Calculations on TaRuRhPd (space group Pmmm) with DFT (r2SCAN) yield an interband ε2 at 0.5 eV of 36, an interband ε2 at 0.75 eV of 37, an interband ε2 at 1 eV of 37, an interband ε2 at 1.25 eV of 32, an interband ε2 at 1.5 eV of 29 and an interband ε2 at 2 eV of 45.